crystal  symmetry  system  theory  result
In3Ga4AlAs8  Pm  +2% biaxial strain in the (001) plane  r2SCAN  energy relative to the unstrained cell 8.132 meV/atom; mean in-plane stress, positive in tension 2.576 GPa
YLuSi₂O₇  C2  (001)-plane biaxial strain: -0.8%  PBE  mean electron effective mass 0.48 m_e
CdInAlO₄  R3m  -  r2SCAN  hole mass (harmonic mean over directions) 2.728 m_e
TiSn₃S₈  R3̄m  uniaxial [11̄00] strain of -1%  LDA  theoretical band gap 0.35 eV